MoW₃S₂Se₆ [#187], neutral point defect Va_{Se} (site 2 of 3), relative to the pure elements, supercell of 36 atoms by PET-OMat-S (machine-learned potential) (remark: doubtful: it includes the strain energy of another functional's geometry) => defect formation enthalpy ΔH_f 2.81 eV